Calculated properties

1. amorphous HfO2 with 6.7 OH per nm², surface Hf atom (bonded to 6 O, and to N of the adsorbate; 3.2 Å below the adsorbate-free surface's top heavy atom) beside intact adsorbed trimethyl(pyrrolidino)silane, coverage 0.84 per nm²: PBEsol ΔSCF on r2SCAN+rVV10 geometries (remark: its lab check passed, but had no case like this; one small patch, and a learned potential made the glass; less sure for a transition metal in a compound) Hf 4f7/2 BE shift from the substrate signal 0.26 eV